DFT-r2SCAN predicts that the Si_Al defect (site 3 of 3) in Al5InSc6 in #12 (1-in-10 replacement) has a cell length a of 8.329 angstrom, a lattice constant b of 14.43 angstrom, a unit cell dimension c of 4.808 angstrom, a mean distance between the dopant and its 8 nearest neighbours of 2.848 angstrom and a change in cell volume per atom of -0.374 %.
DFT-PBEsol predicts that ordered GaP0.125As0.875 in #3 has a calculated maximum gap around the Fermi energy of 0.578 eV and a calculated E_LUMO − E_HOMO of 0.578 eV.
DFT-r2SCAN gives V2S3 in R-3c an electronic DOS in a window of about ±0.2 eV centered on the Fermi energy of 0.614 states/eV per atom.
LAK gives a two-dimensional structure of ScSb3Se4Te2 (remark: doubtful) an electron affinity of 4.58 eV.
HSE12s gives NiAs-type NiPo an electronic DOS in a window of about ±0.2 eV centered on the Fermi energy of 0.429 states/eV per atom and a mean Fermi speed of 7.258 10⁵ m/s.
DD-r²SCANH gives the Ag_Zn defect (6-fold site) in ordered inverse spinel TiZn2O4 (1-in-8 replacement) a calculated maximum gap around the Fermi energy of 2.156 eV, a calculated E_LUMO − E_HOMO of 2.156 eV, a net spin magnetization integrated over the cell of 1 μB and a max. atomic spin moment m_s of 0.521 μB. Measurements on undoped TiZn2O4 (cubic inverse spinel, Fd-3m) find an optical gap of 3.44 eV (direct Tauc plot, phase assigned within multiphase powder, diffuse reflectance Tauc plot).
WC predicts that the Sb_Bi defect in BiInMg2 in #123 (1-in-8 replacement) has an electronic DOS in a window of about ±0.4 eV centered on the Fermi energy of 0.382 states/eV per atom.
DFT-r2SCAN gives a (110) slab of AlNaFr2Cl6 in #225 (10.9-Å-thick slab) an electron affinity of 2.36 eV.
r²SCAN+D3(BJ)+SOC gives the neutral Sb_Bi defect (site 3 of 3) in Bi3ScSb2Te9 in #156 (45-atom simulation cell, with respect to the elemental phases) (remark: doubtful: it includes the strain energy of another functional's geometry) a formation energy E_f of 0.17 eV.
DFT-PBEsol predicts that BiAu2In in #59 has an electronic DOS in a window of about ±0.4 eV centered on the Fermi energy of 0.385 states/eV per atom.
r²SCAN+rVV10 gives the neutral V_N defect in Fischer's salt (CoK3N6O12) (44 atoms per supercell) a net spin magnetization integrated over the cell of 1 μB and a max. atomic spin moment m_s of 0.359 μB.
PET-MAD-S 1.6 (machine-learned potential) predicts that PtMo3Se3STe4 in #8 has a V/N of 23.1 Å³ per atom.